Calculations on P at the Σ13 (320)[001] symmetric tilt grain boundary in fcc Cu (one solute atom per 0.69 nm²) with r2SCAN (remark: only its sign was checked against measurements) yield a Rice-Wang change in work of separation per solute atom, solute at its most stable site on either fracture surface (negative if embrittling) of -0.79 eV and a change in work of separation per unit area (solute at its most stable site on either fracture surface) of -0.18 J/m^2.
With PBEsol, we obtain for Ni at the symmetric tilt GB in hcp Ru with boundary plane (11-23) and tilt axis [1-100] (GB solute coverage = 1.21 atoms nm⁻²) (remark: the same calculation in r2SCAN missed its lab check) a most negative segregation energy among the sites, from the most stable site in bulk Ru (negative = attractive) of -0.41 eV.
Calculations on one F atom replacing one O atom in amorphous Ga-Zn oxide (Ga:Zn atomic ratio 1:1) (q = +1, μ3-fluoride, Zn–F = 1.98, 2.02, 2.07 Å) with r2SCAN (remark: a learned potential made the glass) yield a highest harmonic wavenumber of the defect with the host atoms frozen of 414 cm^-1 and a Bader effective charge of that F of -0.79 e.
Calculations on In_Zn–H_i in ZnO (total magnetic moment 1 μB for q = +1 and 0 μB for q = 0, metastable configuration at q = 0) with r2SCAN (remark: one charge is never the lowest (negative U); the pair isn't bound at some charges; one charge would lose its carrier to a band; such energies were too low in their lab check) yield a Franck-Condon photoionization energy for electron release from charge 0 of 0.41 eV and a vertical PL energy, valence band hole captured by the defect at q = 0 of 0.84 eV.
Calculations on an O atom (bonded to 3 In and 1 Ga; to 2 In and 1 Ga without the defect; 3.14 Å from the defect) at an O vacancy holding two H (charge 0; as one H on metal and a hydroxyl; the missing O was bonded to 3 In; nearest metals In at 2.0 Å, In at 2.2 Å, In at 2.3 Å, Zn at 3.0 Å and In at 3.2 Å) in InGaZnO4 in the amorphous state with HSE06 on r2SCAN geometries (remark: such values missed their lab check; a learned potential made the glass; includes a lasting rearrangement of the glass; the sign means little, as η is near 1) yield a C_Q (e²qQ/h) of ¹⁷O of 2.08 MHz.
With r2SCAN on HSE06 geometries, we obtain for O on As's site next to Sn on Ga's site in zinc-blende GaAs [F-43m] (charge +1, spin 1/2, about C3v symmetry) (remark: this charge is never the stable one) a combined contribution of all arsenic atoms to the net spin magnetisation of 0.40 electrons, a combined contribution of all gallium atoms to the net spin magnetisation of 0.13 electrons, a combined contribution of all oxygen atoms to the net spin magnetisation of 0.10 electrons and a combined contribution of all tin atoms to the net spin magnetisation of 0.37 electrons.
With r2SCAN+rVV10, we obtain for the band of the skeletal bend at N bonded to two C and two Mo (mixed with the rock of CH3 bonded to N; symmetric Mo-N stretch of N bonded to two C and two Mo; one mode per cell) at the reacting site before the step NMe2* + H* → HNMe2 (earlier: HNMe2 dissociates at a bond to H) on bare Mo(110) (1.1 nm² cell) a weight of the assigned motion in the band of 48 %.
With PBEsol on HSE06 geometries, we obtain for Be_Ga–Li_i in beta-Ga2O3 (charge +1, spin 1/2, on the Ga site with 4 O at a mean 1.84 Å, about Cs symmetry, nucleus: Ga with 6 O at 1.91 to 2.08 Å, 2.08 Å from the atom with the most spin, mean of 2 alike) a ⁶⁹Ga quadrupolar coupling constant CQ of -10.6 MHz and a Voronoi atomic spin population ρ of -0.004 electrons.
With ωB97X-D3(BJ), we obtain for gaseous NbF5(NMe3)⁻ (doublet, anion of: pentafluoro(trimethylamine)niobium) a largest ∠F–Nb–N of 175 °.
With transition-state theory on HSE06-D3(BJ)//r2SCAN+rVV10, we obtain for the reaction SiH3Cl(g) → SiH2Cl* + H* (dissociative adsorption) at neighbouring atoms of two dimers in one row (bare Ge and bare Ge) on bare Si(001)-2×1 surface (cell cross-section 2.36 nm² parallel to the surface) (remark: r2SCAN+rVV10 missed its lab check on barriers; a state with two lone dangling bonds may have a lower, spin-polarized form) a log10 of the rate constant in s⁻¹ from the adsorbed state at 800 °C of 8.3 and a log10 of the rate constant in s⁻¹ from the adsorbed state at 1000 °C of 8.8.
With HISS, we obtain for the V_O–H complex, with one H inside the vacancy, in a-InGaSnZnO (In:Ga:Sn:Zn = 2:1:1:2) (at EF = E_CBM, against ½O2 and ½H2) (remark: a learned potential made the glass; not checked against measurements; some of its traps are shallow in r2SCAN, and may ionise in a larger cell; at some sites another trap is over 1 eV lower) a root-mean-square deviation of the formation energy from its site average, charge -1 of 0.56 eV.
With TASK, we obtain for oxygen vacancy near the a-HfO2/a-Al2O3 interface (distance from interface 1 into the amorphous Al2O3: 5.0 Å) (remark: one site in one model; includes a wider rearrangement of the stack; a lower state of another sort isn't counted; an unsure charge correction; a lower structure may be missing; the same calculation in HSE06 missed its lab check) an ε(+2/0) − E_VBM, a-HfO2 of 2.94 eV.
Calculations on a wurtzite AlN(0001) capacitor with short-circuited Nb(111) electrodes (single-domain slab with 8 cation planes, bcc niobium strained to fit it, atomically abrupt interfaces) with r2SCAN+rVV10 (remark: not checked against measurements) yield a min. principal electrode strain for lattice matching to the film (tensile > 0) of 1.6 % and a maximum in-plane principal strain applied to the electrode to match the film (positive for tension) of 1.6 %.
Calculations on the ligand transfer F* + Ga(CH3)3 → CH3* + GaF(CH3)2, which hands CH3 to a top Mg atom (originally bonded to 5 F) on MgF2(110) (1.58 nm² cell) with r2SCAN+rVV10 (remark: not checked against measurements) yield an E_ads before reaction (negative = bound) of -1.05 eV.
Calculations on C_O–Cu_i in α-quartz SiO2 [P3221, No. 154] (total magnetic moment 1 μB for q = -2 and 0 μB for q = -3, metastable configuration at q = -3) with HSE06 (remark: one charge is never the lowest (negative U); an unsure charge correction) yield a (2-/3-) defect level above the top of the valence band of 7.10 eV and a (2-/3-) defect level below the bottom of the conduction band of 0.72 eV.
Calculations on the reaction Si-H* + BEt3 → Si-BEt2* + C2H6 (ligand exchange on a hydrogen-ended surface) on (2×1) dimer reconstruction of silicon (100) bearing one chemisorbed hydrogen atom on each dimer atom (calculated in a cell of 1.18 square nanometers) with HSE06-D3(BJ)//r2SCAN+rVV10 with a CCSD(T) cluster correction (remark: not checked against measurements) yield an Ea (from the adsorbed state) of 1.07 eV, a transition-state energy relative to the separated reactants of 0.52 eV, a reverse barrier from the adsorbed products of 1.06 eV and an overall energy barrier including desorption (largest rise from any state to a subsequent one) of 1.07 eV.
With r2SCAN, we obtain for an In atom (with a share of the trapped electrons; neighbours O at 2.18, 2.20, 2.28, 2.45 and 2.45 Å; nearest metal Ga at 2.65 Å; 4.14 Å from the defect) at interstitial H (charge -1; as a hydroxyl; nearest metals Ga at 2.4 Å, Zn at 2.6 Å, In at 2.8 Å, Ga at 3.0 Å and Ga at 3.1 Å) in amorphous 2:3:1 indium-gallium-zinc oxide (remark: not checked against measurements; a learned potential made the glass; metals trap two of the electrons, and in HSE06 such forms are almost never as stable as charge +1; includes a lasting rearrangement of the glass; without the cell's charged background, about 0.2 eV higher per unit of positive charge; with the core hole its sign may differ) an initial-state In 1s core-level shift (CLS) from the mean In binding energy in the defect-free film of 0.35 eV and an In 1s binding energy shift in the initial-state approximation, relative to the same atom without the defect of 0.30 eV.
Calculations on the recoil ejection of Sr from the surface of bare tetragonal SrTiO3(001), TiO2-ended (PKA: Sr with 12 Sr–O bonds to the surface, depth from topmost atom: 1.85 Å, E_PKA = 21.69 eV, direction: outward normal, cell: 1.21 nm², temperature: 0 K, one trajectory) with r2SCAN molecular dynamics yield a restoring force F acting on the recoiling Sr atom at 61.48 fs of 1.80 eV/Å, a restoring force F acting on the recoiling Sr atom at 69.83 fs of 3.55 eV/Å, a restoring force F acting on the recoiling Sr atom at 80.58 fs of 4.74 eV/Å, a restoring force F acting on the recoiling Sr atom at 90.57 fs of 5.14 eV/Å, a restoring force F acting on the recoiling Sr atom at 104.59 fs of 3.71 eV/Å and a restoring force F acting on the recoiling Sr atom at 121.5 fs of 2.67 eV/Å.
Calculations on a SiH2CH3 adsorbate on Si-terminated TaSi2(10-12) bearing 6.5 I atoms nm⁻² (1.53 nm² of surface per periodic cell) with r2SCAN+rVV10//rev-vdW-DF2 (remark: the same calculation in rev-vdW-DF2 missed its lab check on clean surfaces; an adsorbed state may be short-lived; the search may have missed a lower arrangement of the layer) yield a formation energy w.r.t. CH4(g) + SiH4(g) + H2(g) of 0.60 eV and an E_ads − E_ads(clean surface), positive if weaker of 1.50 eV.
Calculations on a single V adatom on the Ag(111) surface with r2SCAN+rVV10 (remark: this method missed its lab check on metal adatoms) yield an atomic adsorption energy with respect to the isolated atom (negative means binding) of -2.309 eV.
With PW6B95-D3(BJ)//ωB97X-D3(BJ), we obtain for the reactant-side complex (gas-phase protolysis, BBr3 + CH3SH → BBr2SCH3 + HBr) (singlet spin state) (remark: not checked against measurements) a ΔH_298 with respect to the isolated reactants of -45.8 kJ/mol.
With ωB97M-V/SMD//B3LYP-D4 with no outer waters, we obtain for aqueous [Sc(H2PO4)2(H2O)4]⁺ (octahedral, singlet, ligand bound by 2 phosphoryl O, protonated at phosphoryl O ×4; ligand, in any protonation state: phosphate) a min. WBO(Sc–O_phosphoryl) of 0.56, a max WBI(Sc–O_phosphoryl) to the ligand of 0.59, a minimum Sc–water Wiberg bond order of 0.33 and a greatest Sc–Ow Wiberg index among the water ligands of 0.38.
With HSE06, we obtain for N on Ge's site next to Sn on Ge's site in diamond-cubic Ge [Fd-3m] (net spin 1 μB at charge 0 and 0 μB at charge -1) (remark: such values missed their lab check) a reorganisation energy λ for q = -1, starting at the q = 0 equilibrium geometry of 0.15 eV.
With r2SCAN + T-matrix and Boltzmann transport, we obtain for P_i in sapphire (Al2O3) (q = -1, defect density 1×10²⁰ cm⁻³, without phonon-carrier scattering) (remark: this method missed its lab check on dopants that give free carriers; the defect's scattering is probably a little low) a mean phonon relaxation rate due to defect scattering at 2 THz of 4.1 ns⁻¹, a mean phonon relaxation rate due to defect scattering at 3 THz of 33 ns⁻¹, a mean phonon relaxation rate due to defect scattering at 4 THz of 360 ns⁻¹, a mean phonon relaxation rate due to defect scattering at 6 THz of 300 ns⁻¹, a mean phonon relaxation rate due to defect scattering at 8 THz of 250 ns⁻¹ and a mean phonon relaxation rate due to defect scattering at 12 THz of 270 ns⁻¹.
With rev-vdW-DF2, we obtain for dissociation of adsorbed cyclo[C(CH3)(SiI3)CHCHCHCH] into adsorbed MeCp and adsorbed SiI3 on Si-terminated HfSi(210), with axes b < c < a (remark: not checked against measurements; an adsorbate has partly split) an energy change of the surface reaction, each species adsorbed on its own of -1.75 eV.
With r2SCAN+rVV10, we obtain for the etch step SOCl2(g) → Cl (on 2 Zr) + SOCl (on 1 O and 2 Zr), with the surface's Zr-O parted (SOCl2 breaking its S-Cl bond) on bare monoclinic ZrO2(001) (1.07 nm² cell) (remark: not checked against measurements; no saddle was found; the barrier from the intact adsorbed state is unknown; the surface is metastable, as it has a lower form) a ΔE‡ relative to the initial state of 0.00 eV.
Calculations on monoclinic HfO2, space group P21/c, with La on 6.25% and V on 6.25% of cation sites (relaxed lattice parameters and positions (zero stress), one Hf28La2V2O64 SQS, no configurational averaging) with r2SCAN (remark: not checked against measurements) yield a shortest pseudocubic lattice parameter of 5.138 Å, a pseudocubic lattice parameter bpc, with apc ≤ bpc ≤ cpc of 5.167 Å and a length of the longest pseudocubic cell edge of 5.385 Å.
With r2SCAN, we obtain for B_Ga–Vac_N in GaN (net magnetization 0 μB (q = +3), 1 μB (q = +2)) (remark: one charge is never the lowest (negative U); such barriers missed their lab check, and real ones can be far lower) a non-radiative electron-capture barrier by Marcus theory, starting from charge state +3 of 0.36 eV, a classical barrier to hole trapping by the defect in charge state +2, from configuration-coordinate curves of 0.12 eV and a Marcus barrier for valence-band hole capture by the +2 charge state of 0.12 eV.
With DD-PBE0 on HSE06 geometries, we obtain for Sc_Mg–Vac_O in MgO (charge 0, spin 1/2, about C2v symmetry, nucleus: Mg with 5 O at 2.07 to 2.14 Å, 2.93 Å from the atom with the most spin, mean of 2 alike) (remark: the isotropic part lacks core polarization) an isotropic part of the ²⁵Mg hyperfine tensor of -19.0 MHz and a ²⁵Mg axial hyperfine parameter b (A∥ = a + 2b) of -1.41 MHz.
With r2SCAN with half a core hole, we obtain for an O atom (neighbours Ga at 1.81 Å (which has 4 O), Ga at 1.83 Å (4 O), Zn at 2.04 Å (5 O)) in amorphous Ga-Zn oxide (Ga:Zn = 2:1) (defect-free, quenched sample 7, 1 eV broadening, energy scale calibrated to ZnO's measured peak) (remark: such values missed their lab check; a learned potential made the glass) an O K-edge absorption onset at a cross section of 0.25 Mb of 532.57 eV, a normalized first moment of the O K-edge XAS spectrum over 528–548 eV of 539.03 eV, an energy of the 1st of 2 peaks in the oxygen K-edge X-ray absorption spectrum of 536.7 eV and an O K-edge absorption peak energy (2nd of 2 peaks) of 544.1 eV.
Calculations on the step SiH2I2* → SiHI2* + H* on Cp-precovered CoSi(100) (Co/Si termination, 1.9 Cp nm⁻²) (1.56 nm² of surface per periodic cell) with RPBE//rev-vdW-DF2 (remark: the clean surface's cell may differ in width; the clean surface's value is doubtful) yield a transition-state energy relative to that on the clean surface, both referenced to the gas phase of -0.05 eV.
Calculations on the gas-phase protolysis Al(CH3)2Cl + (CH3)3CNH2 → Al((CH3)3CNH)(CH3)2 + HCl with collision-limit rate theory on PW6B95-D3(BJ)//ωB97X-D3(BJ) (remark: the same calculation in ωB97M-V missed its lab check on rates; no saddle was found, and the real rate may be far lower) yield an upper bound on log10(k∞/cm³ molecule⁻¹ s⁻¹) at 100 °C of -22.0, an upper bound on log10(k∞/cm³ molecule⁻¹ s⁻¹) at 200 °C of -19.7, an upper bound on log10(k∞/cm³ molecule⁻¹ s⁻¹) at 300 °C of -18.2 and an upper bound on log10(k∞/cm³ molecule⁻¹ s⁻¹) at 400 °C of -17.1.